compound, space group, case, functional, D(E) averaged from about 0.2 eV below to about 0.2 eV above EF [states/eV per atom]
BiSnSc₄N₂ (11-20) surface, "P-6m2, No. 187", 8.3 Å film, HSE12s, 0.576